Calculated properties

B2 VRu (Pm-3m, #221) was studied in PBE, where its density of states within about 0.2 eV of the Fermi energy equals 1.635 states/eV per atom and its mean magnitude of the group velocity on the Fermi surface equals 2.941 10⁵ m/s.